First-principles data

Q: What does DFT-PBEsol give for CaLaPd$_{2}$Si$_{4}$ (No. 38)?
A: The average volume per atom is 18.7 Å^3/atom.